Task: estimate the r2SCAN+rVV10 result for interstitial Ag in HgCd3Te4 (I-42m).
Answer: volume that one added Ag atom takes up 18.8 Å³ and change of the cell's net moment with one Ag atom added 0.00 μB

Q: What does r2SCAN+rVV10 give for a silver interstitial defect in Ba7B4S13 (C2/c)?
A: The volume that one added Ag atom takes up is -0.4 Å³ and the change of the cell's net moment with one Ag atom added is 0.00 μB.

Task: estimate the r²SCAN result for a silver interstitial defect in K2NiF4-type Ba2ZrO4.
Answer: volume that one added Ag atom takes up 18.8 Å³ and change of the cell's net moment with one Ag atom added 0.00 μB

Task: estimate the r²SCAN result for a silver interstitial defect in ordered Mg0.5Cd0.5O (R-3m).
Answer: volume that one added Ag atom takes up 32.6 Å³ and change of the cell's net moment with one Ag atom added 0.00 μB

Q: What does r2SCAN+rVV10 give for a silver interstitial defect in ordered Mg0.2Hg0.4Cd0.4Te (I-4m2)?
A: The volume that one added Ag atom takes up is 25.0 Å³ and the change of the cell's net moment with one Ag atom added is 0.00 μB.

Q: What does r2SCAN+rVV10 give for a silver interstitial defect in ordered Cd0.6Zn0.4Te0.2Se0.8 (Imm2)?
A: The volume that one added Ag atom takes up is 17.5 Å³.

Q: What does r2SCAN+rVV10 give for interstitial Ag in Mg3CdTe4 (P-4m2)?
A: The volume that one added Ag atom takes up is 13.4 Å³ and the change of the cell's net moment with one Ag atom added is 0.00 μB.

Task: estimate the r²SCAN result for a silver interstitial defect in ordered Sc0.25Al0.75N (Cm).
Answer: volume that one added Ag atom takes up 22.8 Å³ and change of the cell's net moment with one Ag atom added 1 μB

Task: estimate the r2SCAN+rVV10 result for a silver interstitial defect in ordered Cd0.2Zn0.8Te0.8Se0.2 (Imm2).
Answer: volume that one added Ag atom takes up 21.2 Å³ and change of the cell's net moment with one Ag atom added 0.00 μB

Q: What does r²SCAN give for a silver interstitial defect in strontium gadolinium oxide (SrGd2O4) (Pnma)?
A: The volume that one added Ag atom takes up is 28.7 Å³ and the change of the cell's net moment with one Ag atom added is 1 μB.